First-principles data

* ZnInGaO4 (space group R3m), rhenium on the zinc site (ReZn): r2SCAN distance from the Re atom to its nearest neighbour, O (charge +5) 1.76 Å, displacement of the Re atom from the lattice site (charge +5) 0.04 Å, distance from the Re atom to its nearest neighbour, O (charge +4) 1.77 Å, displacement of the Re atom from the lattice site (charge +4) 0.08 Å, distance from the Re atom to its nearest neighbour, O (charge +3) 1.86 Å, displacement of the Re atom from the lattice site (charge +3) 0.12 Å
* electron-impact ion-pair formation from gas-phase Mo(O)H giving MoO⁺ and H⁻: PBE0-D3(BJ)//ωB97X-D3(BJ) (remark: not checked against measurements; a ground state's spin is unsure) thermochemical threshold energy at 0 K 9.88 eV
* LiPt7 (space group Fm-3m): r2SCAN + spin-orbit coupling (remark: not checked against measurements) ballistic conductance per area (across the (001) plane) 1.18 ×10¹⁵ S/m², ballistic conductance per area (across the (110) plane) 1.20 ×10¹⁵ S/m², ballistic conductance per area (across the (111) plane) 1.15 ×10¹⁵ S/m², ballistic conductance per area (mean over all planes) 1.19 ×10¹⁵ S/m²
* HF/GaN(10-10) (6.1 molecules nm⁻² adsorbed on the clean surface), A = 0.99 nm² per surface cell: r2SCAN+rVV10 shift of the vacuum level from the unmodified surface (against the potential deep in the slab) 1.93 eV
* isolated Cu adatom on C2/m-phase CuAl(11-1) with Al surface termination, topmost atoms moved to the most stable positions found in the ideal cut's cell, axes with β = 125°: r2SCAN (remark: this method missed its lab check on pure metals' adatoms; another, rearranged cut of this plane is lower; this form of the face wouldn't be stable in equilibrium) migration barrier (along [1-10]) 1.01 eV, activation energy of diffusion, formation plus migration (along [1-10], stoichiometric crystal at 300 °C) 1.41 eV, migration barrier (across [1-10]) 1.10 eV, activation energy of diffusion, formation plus migration (across [1-10], stoichiometric crystal at 300 °C) 1.50 eV
* elementary step cyclo[C(CHC)CH(O)CHCCHCH]* + O* -> cyclo[C(CHC)CH(O)CHCCCH]* + OH* on the Ru(10-11) surface: rev-vdW-DF2 (remark: not checked against measurements) reaction energy (each species adsorbed separately) 0.60 eV
* amorphous Si3N4 surface with 4.3 NH2 nm⁻² and 4.3 NH nm⁻², reaction Ru(tmm)(CO)3 → Ru(tmm)(CO)2* + CO (Ru(tmm)(CO)3 = tricarbonyl(trimethylenemethane)ruthenium) at a full inhibitor layer of 1,2,4-triazole (bound by triazole + NH2* → C2H2N3* + NH3; 3.4 per nm²), less one molecule per cell,, 1.16 nm² surface unit cell, gas-phase pressure of 10 Pa: transition-state theory on rev-vdW-DF2//r2SCAN+rVV10 (remark: not checked against measurements; its edge-sharing tetrahedra may be unusually reactive; one patch of a glass that a learned potential made; the slab has a lower form; with estimated vibrations) log10 of the net rate per site in s⁻¹, ignoring competing reactions (150 °C) -16.8, log10 of the net rate per site in s⁻¹, ignoring competing reactions (250 °C) -13.7, log10 of the net rate per site in s⁻¹, ignoring competing reactions (350 °C) -11.5
* ferroelectric orthorhombic (Pca2_1) Hf0.5Zr0.5O2 (001) film sandwiched between short-circuited LaO-terminated LaNiO3(001) electrodes, 8 cation planes thick, ordered alloy, cubic perovskite LaNiO3 strained to fit the film, abrupt single-domain model, polarization counted from cubic fluorite: LDA on r2SCAN+rVV10 geometries (remark: the same calculation in r2SCAN+rVV10 missed its lab check; the electrode is strained by up to 6.2%; an electrode reconstructed; includes any change in the interface's bonding) change in the electron barrier on polarization switching (pointing away from the electrode minus toward it) 0.33 eV
* amorphous SiO2 surface with an OH density of 4.1 nm⁻², dimethylbis(methylcyclopentadienyl)hafnium adsorbed on a full inhibitor layer of bis(dimethylamino)dimethylsilane (bound by SiMe2(NMe2)2 + H* → SiC4H12N* + C2H7N; 2.1 per nm²), less one molecule per cell,, slab cell with a surface area of 1.45 nm²: transition-state theory on rev-vdW-DF2//r2SCAN+rVV10 (remark: not checked against measurements; one patch of a glass that a learned potential made; the reference layer relaxed to a lower form; the slab has a lower form; with estimated vibrations) Arrhenius activation energy of molecular desorption (250 °C) 0.69 eV, log10 of the rate constant of molecular desorption in s⁻¹ (150 °C) 10.2, log10 of the rate constant of molecular desorption in s⁻¹ (250 °C) 11.8, log10 of the rate constant of molecular desorption in s⁻¹ (350 °C) 12.8
* binding of the C3H3N2⁻ anion to [Pd(H2O)4]²⁺ yielding [Pd(C3H4N2)(OH)(H2O)2]⁺ + H2O in water, ligand, in any protonation state: imidazole: r2SCAN-D4/SMD//B3LYP-D4 with 12 explicit outer waters (remark: the same calculation in ωB97M-V/SMD missed its lab check; the method's mean absolute error on like measurements is 1.9 log units; a structure keeps a stray imaginary mode) log10 of the binding constant at 25 °C 23.0
* isolated Cl⁰–Zr⁰ atom pair, unrestricted formalism, lowest electronic state obtained: scalar-relativistic r2SCAN expectation value of S² (1.2 Å apart) 3.76, expectation value of S² (1.3 Å apart) 3.76, expectation value of S² (1.4 Å apart) 0.76, expectation value of S² (1.5 Å apart) 0.76, expectation value of S² (1.6 Å apart) 0.77, expectation value of S² (1.8 Å apart) 0.79
* added indium atom in amorphous SiO2 of normal density made by bond switching, mean of per-cell minimum-energy sites: PBEsol on r2SCAN geometries (remark: not checked against measurements; the glass is a bond-switching model) transition level above valence band (+1/0) 4.74 eV